* clean AlN(10-10) slab, Si atom (bonded to H and 3 Cl, and to N of the surface) of intact adsorbed SiHCl3, adsorption density 1.08 nm⁻²: r2SCAN ΔSCF on r2SCAN+rVV10 geometries (remark: not checked against measurements; partly dissociated, with a bond stretched by over 18%; at best metastable, as a reacted form is lower) Si 2p3/2 core-level binding energy shift ΔE_B referenced to Si coordinated by H and 3 Cl in the free SiHCl3 molecule -1.57 eV, initial-state Si 2p3/2 core-level shift vs. Si bonded to H and 3 Cl in gas-phase SiHCl3 0.03 eV, final-state effect on the Si 2p3/2 BE shift, referenced to Si bonded to H and 3 Cl in the gas-phase SiHCl3 molecule -1.60 eV
* antipolar Pbca-Hf0.5Zr0.5O2 with 3.12% of the host cations replaced by zinc and 1.56% of the oxygen sites left vacant to compensate, Zr16Hf15ZnO63 SQS supercell, one configuration, matched to the polar phase's (111) plane at 0% biaxial strain, own lowest-energy orientation: DFT (PBEsol) (remark: not checked against measurements) min(a_pc, b_pc, c_pc) 5.018 Å, intermediate pseudocubic lattice constant 5.069 Å, longest pseudocubic lattice parameter 5.239 Å